ScNa2SbSe2S2 in P2/m by DFT-HSE06 -> calculated Eg 1.80 eV